DFT results

crystal  space group  case  method  calculated band gap [eV]
Mo2Al  P-3m1  (10-11) surface, 11.0 Å film  r²SCAN+SOC  0.0